Computed values

## ruthenium zinc antimonide (Ru9Zn7Sb8) (Fm-3m, No. 225), r2SCAN-optimized geometry
LAK results
ballistic conductance per area (across the (001) plane): 0.186 ×10¹⁵ S/m²
ballistic conductance per area (across the (110) plane): 0.183 ×10¹⁵ S/m²
ballistic conductance per area (across the (111) plane): 0.187 ×10¹⁵ S/m²

## CrB-type VB
RPBE results
remark: not checked against measurements
ballistic conductance per area (across the (001) plane): 0.610 ×10¹⁵ S/m²
ballistic conductance per area (across the (100) plane): 0.474 ×10¹⁵ S/m²
ballistic conductance per area (across the (010) plane): 0.608 ×10¹⁵ S/m²
ballistic conductance per area (across the (110) plane): 0.493 ×10¹⁵ S/m²
ballistic conductance per area (across the (101) plane): 0.537 ×10¹⁵ S/m²
ballistic conductance per area (across the (011) plane): 0.610 ×10¹⁵ S/m²

## Ir-Ga compound IrGa2 (Cmcm, No. 63), after r2SCAN structural relaxation, unit cell with a < c < b
LAK results
ballistic conductance per area (across the (111) plane): 0.533 ×10¹⁵ S/m²

## yttrium nickel phosphide (Y2Ni12P7) (P-6, No. 174), r2SCAN-optimized geometry
r2SCAN+SOC results
ballistic conductance per area (across the (0001) plane): 0.411 ×10¹⁵ S/m²
ballistic conductance per area (across the (10-10) plane): 0.165 ×10¹⁵ S/m²
ballistic conductance per area (across the (11-20) plane): 0.166 ×10¹⁵ S/m²
ballistic conductance per area (across the (10-11) plane): 0.383 ×10¹⁵ S/m²

## YCu2Sn2 (P4/nmm), r2SCAN structure
LAK results
ballistic conductance per area (across the (001) plane): 0.383 ×10¹⁵ S/m²
ballistic conductance per area (across the (100) plane): 0.492 ×10¹⁵ S/m²
ballistic conductance per area (across the (110) plane): 0.471 ×10¹⁵ S/m²
ballistic conductance per area (across the (101) plane): 0.491 ×10¹⁵ S/m²
ballistic conductance per area (across the (111) plane): 0.470 ×10¹⁵ S/m²

## NbRuP (Pnma), r2SCAN structure, axes b < a < c
PBEsol results
ballistic conductance per area (across the (111) plane): 0.210 ×10¹⁵ S/m²

## D0a NbNi3, after r2SCAN structural relaxation, unit cell with a < c < b
HSE06 results
ballistic conductance per area (across the (111) plane): 0.531 ×10¹⁵ S/m²

## BaNi2Si2 (Cmcm), r2SCAN structure, axes b < a < c
r2SCAN+SOC results
ballistic conductance per area (across the (111) plane): 0.309 ×10¹⁵ S/m²